- H/Si(110) surface, H-covered everywhere but the reaction site, reaction GeCl4(g) → GeCl3* + Cl* (dissociative adsorption) at two bonded surface atoms (bare Si and bare Si), in-plane supercell area 1.25 nm²: r2SCAN+rVV10 Ge-Si distance at the transition state (a bond that the reaction forms) 3.74 Å, Cl-Si distance at the transition state (a bond that the reaction forms) 2.45 Å, Ge-Cl distance at the transition state (a bond that the reaction breaks) 2.25 Å, lower bound on the transition state's imaginary frequency 97 cm-1